Computed values

DFT (r2SCAN) gives Ti₂YN₃ (space group P3̄m1, trigonal) a phonon-limited resistivity at 300 K along the best direction of 32.75 μΩ cm.
DFT (PBEsol) predicts that FeMnB₂ (space group Pmc2₁, orthorhombic) has a phonon-limited resistivity at 300 K along the best direction of 40.27 μΩ cm, a mean spin polarisation of a current that phonons alone scatter of -33 %, a size of the mean spin polarisation of a current that phonons alone scatter of 33 % and a largest spin polarisation along any direction of a current that phonons alone scatter of 37 %.
DFT (r2SCAN) predicts that Sn₂CaBa₂N₂ (space group P2₁/m, monoclinic) has a phonon-limited resistivity at 300 K along the best direction of 19.51 μΩ cm.
DFT (PBEsol) predicts that Y3Se2S2 (space group C2/m) has a phonon-limited resistivity at 300 K along the best direction of 32.99 μΩ cm, a ratio of the highest to the lowest resistivity by direction of 1.43, a phonon-limited resistivity at 77 K by Ziman's formula of 6.24 μΩ cm, a rise of the phonon-limited resistivity with temperature at 300 K of 0.363 % per K, a Drude lifetime of the electrons at 300 K of 11.3 fs and a plasma energy in PBEsol of 3.31 eV.